First-principles data

Formula & Case & Functional & Remark & r(Ru-O) [Å] & Shortest Ru–Ru bond length [Å] & Maximum Ru–Ru bond length [Å] & Substrate–adsorbate bond distance d(Ru–C) [Å] \\
\hline
Ru(0001) with a quarter monolayer of atomic oxygen adsorbed at hcp hollows in a (2×2) arrangement & surface Ru atom (bonded to O and 9 Ru, and to C of the adsorbate; 1.0 Å below the adsorbate-free surface's top heavy atom) beside the adsorbed product of the step Ru(EtCp)2 → Ru(EtCp)* + EtCp*, at a coverage of 0.99/nm² & r²SCAN+rVV10 & the product may have lower forms & 2.13 & 2.68 & 2.82 & 2.15 \\